formula; space group; case; theory; remark; surface energy per unit area [J/m2]; experiment
tetragonal Sm2CrCo3Si4; P-4m2, tetragonal; (103) surface; r2SCAN meta-GGA; -; 1.62; -
monoclinic SnGeS3; P21/c, monoclinic; (100) surface; r2SCAN+rVV10; -; 0.17; -
orthorhombic Fr2PtSb2; Cmcm, orthorhombic; (130) surface; r2SCAN meta-GGA; perhaps lowered by a distortion; 0.17; -
SrF2; P-62m; (10-11) surface; r2SCAN meta-GGA; -; 0.70; SrF2 (fluorite, Fm-3m): surface energy 0.26 J/m² (controlled cleavage)
monoclinic FeMoF6; P2/c, monoclinic; (111) surface; r2SCAN+U; -; 0.76; -
monoclinic MgB12H9; Cm, monoclinic; (001) surface; r2SCAN meta-GGA; may be polar; 0.54; -
tetragonal Zr3SiO8; I-42m, tetragonal; (100) surface; r2SCAN meta-GGA; -; 1.50; -
cubic TiW2Fe; Fm-3m, cubic; (211) surface; r2SCAN meta-GGA; -; 2.74; -
TaCo6Ni; P4/mmm; (111) surface; r2SCAN meta-GGA; -; 2.73; -
orthorhombic CoNiGaAs; Pmn21, orthorhombic; (011) surface; r2SCAN meta-GGA; -; 1.50; -
cubic Co3Si; Fm-3m, cubic; (111) surface; r2SCAN meta-GGA; -; 2.45; -
Gd2Hf2O7; Fd-3m; (110) surface; r2SCAN meta-GGA; -; 1.46; -
rhombohedral Cu3Sc5S4; R-3m, rhombohedral; (01-18) surface; r2SCAN meta-GGA; -; 0.70; -
Sb2TeS2; P2/c; (010) surface; r2SCAN+rVV10; perhaps lowered by a distortion; 0.25; -
cubic TaReOsAl; F-43m, cubic; (210) surface; r2SCAN meta-GGA; -; 3.16; -
monoclinic Rb3LaF6; P21/c, monoclinic; (101) surface; r2SCAN meta-GGA; -; 0.27; -
hexagonal Co3Ni4B3; P63mc, hexagonal; (20-21) surface; r2SCAN meta-GGA; -; 2.62; -
tetragonal Mn4CuAl4Ge; P4/m, tetragonal; (120) surface; r2SCAN meta-GGA; -; 1.44; -
monoclinic TeO3; C2, monoclinic; (110) surface; r2SCAN meta-GGA; -; 0.35; -
tetragonal BaSb2Te4; I-42d, tetragonal; (110) surface; r2SCAN meta-GGA; perhaps lowered by a distortion; 0.23; -
MnFe2TcO6; R3; (01-12) surface; r2SCAN+U; may be polar; 1.53; -
tetragonal HgGeSb2; I-42d, tetragonal; (213) surface; r2SCAN+rVV10; -; 0.56; -
orthorhombic CsVWO6; Ima2, orthorhombic; (011) surface; r2SCAN meta-GGA; perhaps lowered by a distortion; 0.72; -
monoclinic Li2Mn2GaTe5; Cc, monoclinic; (110) surface; r2SCAN meta-GGA; -; 0.29; -